DFT results

Within r2SCAN, SrFe2Ga3 intermetallic (Cmcm, orthorhombic) is found to have an elastic constant (C11) of 131 GPa, an elastic constant (C12) of 40.0 GPa, an elastic constant (C13) of 28.3 GPa, an elastic constant (C22) of 146 GPa, an elastic constant (C23) of 52.8 GPa and an elastic constant (C33) of 181 GPa.
α-gallium oxide hydroxide (Pnma, orthorhombic) was studied in r2SCAN, where its elastic constant (C44) equals 65.2 GPa, its elastic constant (C55) equals 83.2 GPa and its elastic constant (C66) equals 90.1 GPa.
Within r2SCAN, Ba2TaMoN5 (barium tantalum molybdenum nitride) (Cmc21, orthorhombic) is found to have an elastic constant (C11) of 224 GPa, an elastic constant (C12) of 69.2 GPa, an elastic constant (C13) of 40.4 GPa, an elastic constant (C22) of 109 GPa, an elastic constant (C23) of 84.4 GPa and an elastic constant (C33) of 114 GPa.
TaSnSb (tantalum tin antimonide) (Fddd, orthorhombic) was studied in r2SCAN, where its elastic constant (C44) equals 78.5 GPa, its elastic constant (C55) equals 88.9 GPa and its elastic constant (C66) equals 77.6 GPa.
Within r2SCAN+rVV10, C2HN3PbS (Pbca, orthorhombic) is found to have an elastic constant (C44) of 11.6 GPa, an elastic constant (C55) of 22.0 GPa and an elastic constant (C66) of 5.9 GPa.
Within r2SCAN, V5Zn2C3 (R-3m) is found to have an elastic constant (C11) of 384 GPa, an elastic constant (C12) of 89.5 GPa, an elastic constant (C13) of 110 GPa, an elastic constant (C33) of 297 GPa, an elastic constant (C44) of 120 GPa and an elastic constant (C14) of -4.0 GPa.
Within r2SCAN, LaIrAl2 intermetallic (Cmcm, orthorhombic) is found to have an elastic constant (C11) of 180 GPa, an elastic constant (C12) of 64.3 GPa, an elastic constant (C13) of 85.2 GPa, an elastic constant (C22) of 89.1 GPa, an elastic constant (C23) of 61.5 GPa and an elastic constant (C33) of 132 GPa.
In3AsP2 (Cc, monoclinic) was studied in r2SCAN+rVV10, where its elastic constant (C46) equals -10.7 GPa.